According to DFT-HSE06, Pb3Sn2Se2Te3 [Imm2] has a theoretical E_gap of 0.44 eV.